First-principles data

r2SCAN+SOC predicts that Y7LuAsP3Te4 [C2] (middle pair) has a D(E) averaged from about 0.4 eV below to about 0.4 eV above E_F of 0.345 states/eV per atom.